Zn + Pt system (two neutral atoms in free space), most stable electronic state found, E = 0 for the dissociated atoms
functional: scalar-relativistic PBE0
remark: not checked against measurements
interaction energy (0.35 Å apart): 8138.5 eV
interaction energy (0.4 Å apart): 5537.0 eV
interaction energy (0.45 Å apart): 3899.4 eV
interaction energy (0.5 Å apart): 2803.3 eV
interaction energy (0.6 Å apart): 1471.2 eV
interaction energy (0.7 Å apart): 805.0 eV

ligand exchange between [MoOF(OH)₃]⁻ and HF yielding [MoOF₂(OH)₂]⁻ and H₂O in aqueous solution
functional: PBE0-D3(BJ)/SMD//B3LYP-D4 with no outer waters
remark: not checked against measurements, and ωB97M-V/SMD's mean absolute error on binding constants is 8.1 log units
log10 of the equilibrium constant at 25 °C: 6.7

8-formula-unit SrTiO₃ perovskite supercell with 7 Ba substituted for Sr, one quasirandom cell at its zero-stress lattice parameters, R3m space group, pseudocubic axes ordered a ≤ b ≤ c
functional: LDA
remark: the same calculation in PBEsol on the r2SCAN+rVV10 structure missed its lab check
optical permittivity along a: 6.31
optical permittivity along b: 6.31
optical permittivity along c: 6.31

SiCl₂CH₂CHCH₂* → CH₂CHCH₂* + SiCl₂* on Co/Si-terminated CoSi(100)
functional: optB88-vdW//rev-vdW-DF2
remark: not checked against measurements
reaction energy (each species adsorbed separately): 0.46 eV

a 4-layer stack of WSe2 in AbA BaB AbA BaB stacking, sites lettered from the bottom, anions in capitals
functional: HSE06-D3(BJ) on r²SCAN+rVV10 geometries
remark: not checked against measurements
electrostatic potential step (vacuum above minus below): -0.1 mV
out-of-plane 2D polarization (positive upward): -0.001 pC/m

C-centred dangling bond with Si₃ back-bonds near the nitrogen-incorporated SiO₂/4H-SiC polar-face interfaces, 1.0 Å into the 4H-SiC from interface 2, the C face, (000-1), of 4H-SiC against nitrided SiO2, Fermi level at the VBM of 4H-SiC, against H2 molecules
functional: HSE06
remark: one site in one model; not checked against measurements
formation energy from the H-passivated site (charge +1): 2.26 eV
formation energy from the H-passivated site (charge 0): 2.05 eV
formation energy from the H-passivated site (charge -1): 3.76 eV

a-Ta₂O₅ (4.7 OH/nm²), reaction O-H* + Ru(EtCp)(NC4H4) → O-Ru(NC4H4)* + EtCpH (Ru(EtCp)(NC4H4) = (ethylcyclopentadienyl)(pyrrolyl)ruthenium), in-plane cell area 1.27 nm²
functional: rev-vdW-DF2//r²SCAN+rVV10
remark: r2SCAN+rVV10 missed its lab check on barriers; one patch of a glass that a learned potential made; the slab has a lower form
activation barrier (from the adsorbed state): 2.15 eV
transition-state energy (relative to the separated reactants): 0.39 eV

amorphous 1:4:1 indium-gallium-zinc oxide, Ga atom (bonded to 5 O; to 4 O without the defect; 3.70 Å from the defect) at an O vacancy (charge +2; the missing O was bonded to 1 In and 2 Ga; nearest metals Ga at 1.7 Å, Ga at 2.1 Å, In at 2.8 Å, Zn at 3.0 Å and Ga at 3.4 Å)
functional: r²SCAN
remark: such values missed their lab check; a learned potential made the glass
quadrupole coupling C_Q of ⁷¹Ga: -8.8 MHz
field-gradient asymmetry η: 0.52